PBEsol on HSE06 geometries gives the (Sr$_{Zr}$ + N$_{O}$) complex in monoclinic ZrO$_2$ (space group No. 14) (charge +2, spin 1/2, on the O site with 3 Zr at a mean 2.09 Å, about C1 symmetry, nucleus: Zr with 6 O at 2.07 to 2.20 Å and 1 N at 2.41 Å, 2.41 Å from the atom with the most spin) (remark: the isotropic part is numerically unsure by about 3 MHz; the isotropic part lacks core polarization) an a$_{iso}$(⁹¹Zr) of 6.05 MHz.